{"formula": "ScVPSb", "sg": "P63mc", "case": "at 20 GPa", "xc": "PW91", "remark": "doubtful", "density of states within about 0.2 eV of the Fermi level [states/eV per atom]": 0.244}
{"formula": "WSiC2", "sg": "No. 186", "xc": "r²SCAN+rVV10", "density of states within about 0.2 eV of the Fermi level [states/eV per atom]": 0.432}
{"formula": "delta2-MoN", "case": "+3% [11-20] uniaxial strain", "xc": "vdW-DF-cx", "density of states within about 0.2 eV of the Fermi level [states/eV per atom]": 0.477, "mean Fermi velocity [10⁵ m/s]": 6.768}
{"formula": "Ge2InSbTe5", "sg": "P3m1", "case": "-0.5% uniaxial strain along [11-20]", "xc": "rev-vdW-DF2", "density of states within about 0.2 eV of the Fermi level [states/eV per atom]": 0.337, "energy relative to the unstrained cell [meV/atom]": 0.091, "uniaxial stress, positive in tension [GPa]": -0.207}
{"formula": "Sr2LaTaAs4", "sg": "No. 12", "case": "+1% [010] uniaxial strain", "xc": "DFT-PBE", "density of states within about 0.2 eV of the Fermi level [states/eV per atom]": 0.208, "energy relative to the unstrained cell [meV/atom]": 0.630, "uniaxial stress, positive in tension [GPa]": 0.766}
{"formula": "hcp Ir", "sg": "No. 194", "xc": "WC", "density of states within about 0.2 eV of the Fermi level [states/eV per atom]": 1.230}
{"formula": "TaWSe4", "case": "two-dimensional (2D) nanosheet", "xc": "DFT-PBEsol", "density of states within about 0.2 eV of the Fermi level [states/eV per atom]": 0.556}
{"formula": "PtCoNi6", "sg": "No. 123", "xc": "PW91", "density of states within about 0.2 eV of the Fermi level [states/eV per atom]": 1.418, "spin polarisation near the Fermi level [%]": -71.52, "largest spin moment on one atom [μB]": 1.801}
{"formula": "Sr2GaAl2Ge", "sg": "Pmm2", "case": "-0.75% biaxial strain in the (100) plane", "xc": "PW91", "density of states within about 0.2 eV of the Fermi level [states/eV per atom]": 0.339}
{"formula": "InGaNAs", "sg": "No. 160", "xc": "WC", "density of states within about 0.2 eV of the Fermi level [states/eV per atom]": 0.110}
{"formula": "MgTaO3", "sg": "No. 221", "xc": "SCAN", "density of states within about 0.2 eV of the Fermi level [states/eV per atom]": 0.286}
{"formula": "rock-salt ZrN", "sg": "Fm-3m", "xc": "rSCAN", "density of states within about 0.2 eV of the Fermi level [states/eV per atom]": 0.324, "mean Fermi velocity [10⁵ m/s]": 10.46}